{"compound": "MgCd4Zn3O8", "space_group": "Pm", "system": "-1.2% uniaxial strain along [001]", "method": "r2SCAN", "longest Zn–neighbour distance in the first coordination sphere [angstrom]": 2.001, "average transverse strain [%]": 0.486}